First-principles data

Nb<sub>4</sub>CoRu<sub>3</sub>Al<sub>2</sub> [C2] by r2SCAN (remark: doubtful: the cell and its end members may not have kept one structure) => alloy formation enthalpy from the Immm parent compounds Nb<sub>2</sub>Co<sub>2</sub>Al and Nb<sub>2</sub>Ru<sub>2</sub>Al 6.514 meV/atom